crystal	space group	case	functional	remark	ΔE_f [eV/atom]
Sr2Pb4TeSe5	C2	-	PET-OMat-S (machine-learned potential)	-	-1.02
C4NbW3	Fmm2, no. 42	-	r2SCAN	-	-0.23
SrAu2Zn2	P4/nmm	-	PBEsol	-	-0.49
In4SSe2Te	Pm, no. 6	-	rev-vdW-DF2	-	-0.45
Ge2NiYZn	I-4m2, no. 119	-	LDA	doubtful: it includes the strain energy of another functional's geometry	-0.62
HfMoO8V2	Cmm2, no. 35	-	LDA	doubtful: it includes the strain energy of another functional's geometry	-2.95
Sc2PTe2	R-3m	sheet, 1 layer	HSE06+D3(BJ)	doubtful: it includes the strain energy of another functional's geometry	-1.22
Sn3Pb	I-42d	-	PBEsol	-	0.02
AgBa2In2	C2/m, no. 12	-	PBEsol	-	-0.40
CuInSe3SnTe	P1, no. 1	-	r2SCAN	-	-0.44
AsPt2SnSr	P21/m, no. 11	-	rMS-RPBEl	doubtful: it includes the strain energy of another functional's geometry	-0.80
Al2InZn2	I4/mmm, no. 139	-	r²SCAN+SOC	-	0.08
Fe2Te	P-3m1, no. 164	freestanding sheet, thickness 1 layer	HSE06+D3(BJ)	doubtful: it includes the strain energy of another functional's geometry	0.06
Ru2Al3Ga	C2	-	PBEsol	-	-0.62
OS2Sc6Zr3	C2/m, no. 12	-	MACE-MPA-0 (machine-learned potential)	-	-1.00
Ti3Te2	I4/mmm	-	r²SCAN+D3(BJ)	-	-0.64
Co4CuRu2	P3m1, no. 156	-	PBEsol	-	0.14
ordered In0.8Al0.2Sb	I-4m2, no. 119	-	LAK	-	-0.30
LuPo2Tl	R-3m, no. 166	-	HSE06	-	-0.95
Ag3Ga2	R-3	-	PET-MAD-S 1.6 (machine-learned potential)	-	0.08
HfNi8	I4/mmm, no. 139	-	HSE06	doubtful: it includes the strain energy of another functional's geometry	-0.18
GaIn3SSe2Te	Pm, no. 6	-	rev-vdW-DF2	-	-0.47
GeP	R-3m, no. 166	freestanding sheet, thickness 1 layer	rVV10	-	0.08
Au2SbSr2	Immm, no. 71	-	mBEEF	doubtful: it includes the strain energy of another functional's geometry	-0.90
PtCu2Al	I-4m2	-	rev-vdW-DF2	doubtful: it includes the strain energy of another functional's geometry	-0.48
Ni2ScZr	Fm-3m, no. 225	-	optB86b-vdW	doubtful: it includes the strain energy of another functional's geometry	-0.46
Al2Ga3N2PSb2	Cm, no. 8	-	PBEsol	-	-0.22
AuCuSn2	P-3m1, no. 164	-	PBEsol	-	-0.15
Ba2In6Sn	P-3m1, no. 164	-	SG4	doubtful: it includes the strain energy of another functional's geometry	-0.39
AlBi4GaIn4P2	C222, no. 21	-	r2SCAN	-	-0.10
LiS2Y	I41/amd, no. 141	-	PET-OMAD-S (machine-learned potential)	-	-1.91
ordered Sn0.8Ge0.2Se	I4, no. 79	-	MACE-MPA-0 (machine-learned potential)	-	-0.39